DFT results

HfSe3 [P21/m, No. 11], +0.75% [010] uniaxial strain by r2SCAN+D3(BJ) → energy relative to the unstrained structure 0.499 meV atom⁻¹, uniaxial stress (tension positive) 0.943 GPa
GeSi [R-3m, No. 166], biaxially strained by +0.75% in the (0001) plane by Tersoff (force field) → energy relative to the unstrained structure 1.478 meV atom⁻¹, average in-plane stress (tensile positive) 1.468 GPa